Simulation summary

| Compound | Space group | Theory | States at the Fermi level [per eV per atom] |
|---|---|---|---|
| LaRh$_{2}$GaSi | I4mm, No. 107 | r2SCAN meta-GGA | 0.51 |